DFT results

a-Ga-Zn-O (cation ratio Ga:Zn = 2:1), Ga atom (neighbours O at 1.87, 1.91 and 1.95 Å; nearest metal Ga at 3.17 Å; 1.51 Å from the defect) with the most spin in its sphere at an O vacancy (charge +1; the missing O was bonded to 2 Ga and 1 Zn; nearest metals Ga at 1.5 Å, Zn at 2.3 Å, Ga at 2.4 Å, Ga at 3.0 Å and Ga at 3.1 Å) / HSE06 on r2SCAN geometries (remark: a learned potential made the glass; this form is never the stable one in HSE06) / local s spin magnetization inside the PAW sphere: 0.166 electrons / p-orbital spin population in the atom's PAW sphere: 0.113 electrons / d component of the site-projected spin magnetisation (PAW sphere): 0.007 electrons
amorphous InGaZnO_x (In/Ga/Zn molar ratio 2/3/1), In atom (neighbours O at 2.07, 2.13, 2.13, 2.19 and 2.48 Å; nearest metal Ga at 3.09 Å; 4.04 Å from the defect) at an O vacancy holding two H (charge +1; as H2; the missing O was bonded to 1 In, 2 Ga and 1 Zn; nearest metals Ga at 2.1 Å, Ga at 2.3 Å, In at 2.4 Å, Zn at 2.8 Å and Ga at 3.4 Å) / HSE06 on r2SCAN geometries (remark: a learned potential made the glass; this form is never the stable one in HSE06) / local s spin magnetization inside the PAW sphere: 0.003 electrons / p-orbital spin population in the atom's PAW sphere: 0.000 electrons / d component of the site-projected spin magnetisation (PAW sphere): 0.000 electrons
amorphous InGaZnO₄ quenched at 270 K/ps, In atom (neighbours O at 2.09, 2.09, 2.11, 2.18 and 2.24 Å; nearest metal In at 3.10 Å; 7.96 Å from the defect) at an O vacancy holding one H (charge 0; as H on metal; the missing O was bonded to 2 In, 1 Ga and 1 Zn; nearest metals Ga at 1.8 Å, Zn at 1.8 Å, In at 2.3 Å, In at 3.5 Å and In at 3.6 Å) / HSE06 on r2SCAN geometries (remark: a learned potential made the glass; this form is never the stable one in HSE06) / local s spin magnetization inside the PAW sphere: 0.001 electrons / p-orbital spin population in the atom's PAW sphere: 0.002 electrons / d component of the site-projected spin magnetisation (PAW sphere): 0.000 electrons
a-In-Zn-O (cation ratio In:Zn = 5:1), In atom (neighbours O at 2.06, 2.10, 2.11 and 2.12 Å; H at 2.41 Å; nearest metal In at 3.48 Å; 2.41 Å from the defect) at an O vacancy holding two H (charge +1; as two H on metals; the missing O was bonded to 3 In; nearest metals In at 2.1 Å, In at 2.1 Å, In at 2.2 Å, Zn at 3.3 Å and Zn at 3.4 Å) / HSE06 on r2SCAN geometries (remark: a learned potential made the glass; the structure isn't a minimum in HSE06; this form is never the stable one in HSE06) / local s spin magnetization inside the PAW sphere: -0.005 electrons / p-orbital spin population in the atom's PAW sphere: -0.002 electrons / d component of the site-projected spin magnetisation (PAW sphere): 0.005 electrons
amorphous InGaZnO_x (In/Ga/Zn molar ratio 1/3/6), In atom (neighbours O at 2.09, 2.12, 2.16, 2.24 and 2.27 Å; nearest metal Ga at 2.87 Å; 3.78 Å from the defect) at an O vacancy (charge +1; the missing O was bonded to 2 Ga and 1 Zn; nearest metals Ga at 1.7 Å, Ga at 1.7 Å, Zn at 2.0 Å, Zn at 3.1 Å and Zn at 3.5 Å) / r²SCAN (remark: a learned potential made the glass; this form is never the stable one in HSE06) / local s spin magnetization inside the PAW sphere: 0.004 electrons / p-orbital spin population in the atom's PAW sphere: 0.002 electrons / d component of the site-projected spin magnetisation (PAW sphere): 0.000 electrons
a-Ga-Zn-O (cation ratio Ga:Zn = 1:1), Ga atom (neighbours O at 1.78, 1.83 and 1.87 Å; nearest metal Ga at 2.83 Å; 2.29 Å from the defect) at an O vacancy holding one H (charge 0; as H on metal; the missing O was bonded to 2 Ga and 1 Zn; nearest metals Zn at 1.9 Å, Ga at 1.9 Å, Ga at 2.3 Å, Zn at 3.3 Å and Ga at 3.3 Å) / HSE06 on r2SCAN geometries (remark: a learned potential made the glass; this form is never the stable one in HSE06) / local s spin magnetization inside the PAW sphere: 0.030 electrons / p-orbital spin population in the atom's PAW sphere: 0.069 electrons / d component of the site-projected spin magnetisation (PAW sphere): 0.017 electrons
amorphous InGaZnO_x (In/Ga/Zn molar ratio 1/1/4), Zn atom (neighbours O at 1.92, 1.96 and 1.98 Å; nearest metal Zn at 2.74 Å; 1.99 Å from the defect) with the most spin in its sphere at an O vacancy (charge +1; the missing O was bonded to 4 Zn; nearest metals Zn at 2.0 Å, Zn at 2.1 Å, Zn at 2.2 Å, Zn at 3.2 Å and Zn at 3.3 Å) / HSE06 on r2SCAN geometries (remark: a learned potential made the glass; this form is never the stable one in HSE06) / local s spin magnetization inside the PAW sphere: 0.055 electrons / p-orbital spin population in the atom's PAW sphere: 0.056 electrons / d component of the site-projected spin magnetisation (PAW sphere): 0.003 electrons
a-Ga-Zn-O (cation ratio Ga:Zn = 1:5), H atom (neighbours Zn at 1.82 Å (which has 4 O), Zn at 1.84 Å (4 O); nearest O at 2.49 and 2.49 Å) with the most spin in its sphere at interstitial H (charge 0; as H on metal; nearest metals Zn at 1.8 Å, Zn at 1.8 Å, Zn at 2.7 Å, Zn at 2.9 Å and Zn at 2.9 Å) / HSE06 on r2SCAN geometries (remark: a learned potential made the glass; this form is never the stable one in HSE06) / local s spin magnetization inside the PAW sphere: 0.219 electrons
a-Ga-Zn-O (cation ratio Ga:Zn = 5:1), Ga atom (neighbours O at 1.78, 1.80 and 1.83 Å; nearest metal Ga at 2.77 Å; 1.9 Å from the defect) with the most spin in its sphere at an O vacancy (charge +1; the missing O was bonded to 2 Ga and 1 Zn; nearest metals Ga at 1.9 Å, Ga at 1.9 Å, Zn at 2.6 Å, Ga at 3.1 Å and Ga at 3.3 Å) / HSE06 on r2SCAN geometries (remark: a learned potential made the glass; this form is never the stable one in HSE06) / local s spin magnetization inside the PAW sphere: 0.038 electrons / p-orbital spin population in the atom's PAW sphere: 0.088 electrons / d component of the site-projected spin magnetisation (PAW sphere): 0.019 electrons
amorphous InGaZnO_x (In/Ga/Zn molar ratio 1/2/1), Ga atom (neighbours O at 1.88, 1.88, 1.92, 2.07 and 2.21 Å; nearest metal In at 3.17 Å; 2.52 Å from the defect) at interstitial H (charge 0; as H on metal; nearest metals Zn at 1.7 Å, Ga at 2.5 Å, Ga at 2.8 Å, Ga at 2.9 Å and In at 2.9 Å) / r²SCAN (remark: a learned potential made the glass; this form is never the stable one in HSE06) / local s spin magnetization inside the PAW sphere: -0.002 electrons / p-orbital spin population in the atom's PAW sphere: -0.002 electrons / d component of the site-projected spin magnetisation (PAW sphere): 0.000 electrons
amorphous InGaZnO_x (In/Ga/Zn molar ratio 1/4/1), O atom (neighbours Ga at 1.89 Å (which has 3 O), In at 2.15 Å (5 O), In at 2.15 Å (5 O), Ga at 2.25 Å (5 O); 2.53 Å from the defect) at an O vacancy (charge +1; the missing O was bonded to 1 In and 2 Ga; nearest metals Ga at 1.7 Å, In at 2.2 Å, Ga at 2.7 Å, In at 3.4 Å and Ga at 3.4 Å) / r²SCAN (remark: a learned potential made the glass; this form is never the stable one in HSE06) / local s spin magnetization inside the PAW sphere: 0.010 electrons / p-orbital spin population in the atom's PAW sphere: 0.060 electrons
amorphous InGaZnO_x (In/Ga/Zn molar ratio 1/1/2), In atom (neighbours O at 2.10, 2.13, 2.15, 2.16 and 2.18 Å; nearest metal Ga at 2.99 Å; 3.16 Å from the defect) at interstitial H (charge 0; as H on metal; nearest metals Zn at 1.7 Å, Zn at 1.7 Å, Ga at 2.7 Å, Zn at 3.1 Å and In at 3.2 Å) / HSE06 on r2SCAN geometries (remark: a learned potential made the glass; the structure isn't a minimum in HSE06; this form is never the stable one in HSE06) / local s spin magnetization inside the PAW sphere: -0.002 electrons / p-orbital spin population in the atom's PAW sphere: -0.003 electrons / d component of the site-projected spin magnetisation (PAW sphere): 0.001 electrons